Simulation summary

* Si2H6* → 2 SiH3* over Si-terminated tetragonal WSi2(112) bearing 8.0 Cl atoms/nm², A = 1.24 nm²: harmonic transition-state theory on r2SCAN+rVV10//rev-vdW-DF2 (remark: the same calculation in rev-vdW-DF2 missed its lab check on clean surfaces' barriers; the surface itself rearranges; the layer has a lower arrangement that the search missed; may include a further rebuilding of the surface; no saddle, and the path may rise further) log10 of the forward rate constant in s⁻¹ (200 °C) -16.1, log10 of the forward rate constant in s⁻¹ (300 °C) -10.7, log10 of the forward rate constant in s⁻¹ (400 °C) -6.9
* the reaction Mo(C6H6)2* → Mo(C6H6)* + C6H6* on Mo(321) precovered with 10.8 O per nm², 1.67 nm² cell: harmonic transition-state theory on RPBE//rev-vdW-DF2 (remark: includes a transfer of charge that depends on the cell, and is probably overstated; an adsorbed state may be short-lived; it may split as it lands; the barrier may be far too high, as the top wasn't joined to the reactant; no saddle, as the path falls straight to the products; may be too fast, as any rise to the separated fragments isn't counted) log10 of the forward rate constant in s⁻¹ (200 °C) -23.1, log10 of the forward rate constant in s⁻¹ (300 °C) -16.8, log10 of the forward rate constant in s⁻¹ (400 °C) -12.4
* the reaction Si3H8* → SiH3SiHSiH3* + H* on Si-terminated NiSi2(111) precovered with 8.7 Cl per nm², 1.15 nm² cell: harmonic transition-state theory on r2SCAN+rVV10//rev-vdW-DF2 (remark: the same calculation in rev-vdW-DF2 missed its lab check on clean surfaces' barriers; the surface itself rearranges) log10 of the forward rate constant in s⁻¹ (200 °C) -7.4, log10 of the forward rate constant in s⁻¹ (300 °C) -4.1, log10 of the forward rate constant in s⁻¹ (400 °C) -1.7, log10 of the backward rate constant in s⁻¹ (300 °C, per site at unit coverages) 5.7, log10 of the reaction probability per collision from the gas (300 °C, if the layer doesn't block it) -17.4
* reaction Hf(N(CH3)2)2(NH2)(Cp)* → Hf(HN(CH3)2)(N(CH3)2)Cp(NH)* on Hf/N-terminated HfN(100): harmonic transition-state theory on rev-vdW-DF2 (remark: this method missed its lab check on barriers; a much lower path may exist) log10 of the forward rate constant in s⁻¹ (200 °C) -3.0, log10 of the forward rate constant in s⁻¹ (300 °C) -0.1, log10 of the forward rate constant in s⁻¹ (400 °C) 2.0, log10 of the backward rate constant in s⁻¹ (300 °C) 6.4
* the reaction CHCC* → CH* + C2* on Al-terminated D023-ZrAl3(110): harmonic transition-state theory on optB88-vdW//rev-vdW-DF2 (remark: the same calculation in rev-vdW-DF2 missed its lab check on barriers) log10 of the forward rate constant in s⁻¹ (200 °C) -2.7, log10 of the forward rate constant in s⁻¹ (300 °C) 0.0, log10 of the forward rate constant in s⁻¹ (400 °C) 2.0, log10 of the backward rate constant in s⁻¹ (300 °C, per site at unit coverages) 3.0
* surface step Ir(acac)3* → Ir(CH3C(O)CC(CH3)O)(acac)2* + H* on a slab of Ir(111) carrying 3.7 preadsorbed NH per nm², 1.61 nm² cell, acac: acetylacetonate: harmonic transition-state theory on r2SCAN+rVV10//rev-vdW-DF2 (remark: the same calculation in rev-vdW-DF2 missed its lab check on clean surfaces' barriers; the layer has a lower arrangement that the search missed; the layer rearranges into a higher form than its reference, and a lower one may exist; the search may have missed a lower arrangement of the layer; may be too fast, as any rise to the separated fragments isn't counted) log10 of the forward rate constant in s⁻¹ (200 °C) 7.6, log10 of the forward rate constant in s⁻¹ (300 °C) 8.6, log10 of the forward rate constant in s⁻¹ (400 °C) 9.3
* the reaction CH3CNC(CH)CH2* → CH2C(CH)N* + CH3C* on Al/Cu-terminated θ-CuAl2(101): harmonic transition-state theory on RPBE//rev-vdW-DF2 (remark: the surface itself rearranges) log10 of the forward rate constant in s⁻¹ (200 °C) 0.4, log10 of the forward rate constant in s⁻¹ (300 °C) 2.5, log10 of the forward rate constant in s⁻¹ (400 °C) 4.0
* reaction Sc(acac)3* → Sc(CH3C(O)CHC(CH2)O)(acac)2* + H* on Sc/Si-terminated ScSi(010) (axes c < a < b), acac: acetylacetonate: harmonic transition-state theory on RPBE//rev-vdW-DF2 log10 of the forward rate constant in s⁻¹ (200 °C) 5.3, log10 of the forward rate constant in s⁻¹ (300 °C) 6.7, log10 of the forward rate constant in s⁻¹ (400 °C) 7.7, log10 of the backward rate constant in s⁻¹ (300 °C, per site at unit coverages) 3.2, log10 of the reaction probability per collision from the gas (300 °C) 0.0
* CH3N(CH3)CH2CH2NCH2* fragmentation step giving CH3N(CH3)CH2CH2N* + CH2* on a CoSi2(110) slab with an Co/Si mixed termination: harmonic transition-state theory on optB88-vdW//rev-vdW-DF2 (remark: the same calculation in rev-vdW-DF2 missed its lab check on barriers) log10 of the forward rate constant in s⁻¹ (200 °C) 4.6, log10 of the forward rate constant in s⁻¹ (300 °C) 6.1, log10 of the forward rate constant in s⁻¹ (400 °C) 7.2, log10 of the backward rate constant in s⁻¹ (300 °C, per site at unit coverages) -2.3, log10 of the reaction probability per collision from the gas (300 °C) 0.0
* scission of RuF* into Ru* and F* on a RuAl(110) surface exposing both Al and Ru: harmonic transition-state theory on RPBE//rev-vdW-DF2 (remark: the saddle has no imaginary mode on a rigid slab) log10 of the forward rate constant in s⁻¹ (200 °C) 6.6, log10 of the forward rate constant in s⁻¹ (300 °C) 7.6, log10 of the forward rate constant in s⁻¹ (400 °C) 8.3, log10 of the backward rate constant in s⁻¹ (300 °C, per site at unit coverages) 11.9
* the reaction Ru(C6H6)(chd)* → Ru(chd)* + C6H6* on Ru(10-15), chd: 1,3-cyclohexadiene: harmonic transition-state theory on rev-vdW-DF2 (remark: this method missed its lab check on barriers; an adsorbate's ring lies on the surface, and has nearly left its metal; no saddle, as the path falls straight to the products) log10 of the forward rate constant in s⁻¹ (200 °C) 12.2, log10 of the forward rate constant in s⁻¹ (300 °C) 12.4, log10 of the forward rate constant in s⁻¹ (400 °C) 12.5
* SiH2N(CH3)2(ads) → SiHN(CH3)2(ads) + H(ads) on HfSi(210) (Si termination, b < c < a setting): harmonic transition-state theory on rev-vdW-DF2 (remark: this method missed its lab check on barriers) log10 of the forward rate constant in s⁻¹ (200 °C) 10.9, log10 of the forward rate constant in s⁻¹ (300 °C) 11.3, log10 of the forward rate constant in s⁻¹ (400 °C) 11.6, log10 of the backward rate constant in s⁻¹ (300 °C, per site at unit coverages) 11.1